Computed values

Formula	Symmetry	System	Functional	Remark	γ$_{surf}$ [J m-2]
trigonal Al$_{3}$Pt$_{2}$(10-10) slab	P-3m1	thickness t = 10.9 Å	PBE	doubtful: it includes the strain energy of another functional's geometry	1.8
MoSi2-type AlAu$_{2}$(001) slab	-	thickness t = 8.7 Å	EAM (force field)	-	1.4
cubic LaH$_{3}$(110) slab	Fm-3m	thickness t = 7.9 Å	LDA	doubtful: it includes the strain energy of another functional's geometry	0.9
orthorhombic GeSnO$_{4}$(010) slab	Cmmm	thickness t = 10.0 Å	rigid-ion Morse (force field)	-	1.9
hexagonal LaH$_{2}$F(11-20) slab	P6/mmm	thickness t = 4.1 Å	PBEsol	-	0.5
monoclinic CrCsCl$_{3}$(100) slab	C2/m	thickness t = 12.4 Å	PBEsol	not the ground state	0.1
B1 KH(110) slab	-	thickness t = 11.9 Å	PET-OMat-S (machine-learned potential)	-	0.3
monoclinic In$_{2}$Cu(010) slab	C2/m	thickness t = 3.5 Å	LDA	doubtful: it includes the strain energy of another functional's geometry	0.7
cubic Ag$_{2}$O(111) slab	Pn-3m	thickness t = 5.6 Å	MACE-MPA-0 (machine-learned potential)	-	0.5
CuBS2	I-42d	(110) surface, 7.1 Å film	PBE+U	doubtful: it includes the strain energy of another functional's geometry	0.2
trigonal NbTaC(11-20) slab	P3m1	thickness t = 4.7 Å	MACE-MPA-0 (machine-learned potential)	-	2.9
rhombohedral GaAg$_{2}$Ba(11-20) slab	R-3m	thickness t = 6.9 Å	PBEsol	-	0.7
CoPtPdNi	P4mm	(110) surface, 3.8 Å film	PBEsol	-	2.3
Sb2STe2	C2/m	(010) surface, 8.3 Å film	PET-MAD-S 1.6+D3(BJ) (machine-learned potential)	-	0.3
orthorhombic NbTiO$_{4}$(100) slab	Cmmm	thickness t = 13.2 Å	r2SCAN	doubtful: it includes the strain energy of another functional's geometry	0.7
orthorhombic In$_{3}$NAs$_{2}$(100) slab	Imm2	thickness t = 8.0 Å	WC	-	0.6